When monoclinic Be₃(PO₄)₂·2H₂O in No. 15 is calculated with r²SCAN with spin–orbit coupling, the magnitude of the valence-band spin splitting is 0.00 meV, the valence-band linear Rashba/Dresselhaus spin-splitting coefficient is 0.00 eV Å, the spin splitting Δ_CB is 0.00 meV and the k-linear conduction-band spin-splitting coefficient is 0.00 eV Å.

When orthorhombic FrPd₂Sb in No. 59 is calculated with r²SCAN+rVV10, the absorptive part of the interband relative permittivity at 3 eV is 7.4 and the absorptive part of the interband relative permittivity at 5 eV is 4.3.

We ran DFT-r2SCAN on hexagonal YAu₂Zn₃ in No. 191 and found that its density of states at the Fermi level is 0.41 per eV per atom.

When Hf2FeRh in P4/mmm is calculated with DFT-r2SCAN, the Hf-5d N(E_F) per eV per Hf atom is 0.42, the Fe-3d N(E_F) per eV per Fe atom is 0.39 and the Rh-4d N(E_F) per eV per Rh atom is 0.49.

We ran r²SCAN+rVV10 on trigonal RbPbRhCl₆ in No. 149 and found that its formation energy per atom is -1.4 eV/atom.

We ran DFT-r2SCAN on orthorhombic TiNi₆Al₅ in No. 71 and found that its C11 is 312 GPa, its C12 is 149 GPa, its C13 is 68.8 GPa, its C22 is 231 GPa, its C23 is 148 GPa and its C33 is 311 GPa.

When monoclinic RbGaBr₃ in No. 14 is calculated with r²SCAN+rVV10, the convex hull distance ΔE_hull is 0.0 meV atom⁻¹, the E_coh per atom is 3.05 eV/atom and the density ρ is 3.76 g cm⁻³.

We ran DFT-r2SCAN on tetragonal CePd₂Si₂ in No. 139 and found that its Ce-5d N(E_F) per eV per Ce atom is 0.48, its Ce-4f N(E_F) per eV per Ce atom is 1.24, its Pd-4d N(E_F) per eV per Pd atom is 0.28 and its Si-3p N(E_F) per eV per Si atom is 0.30.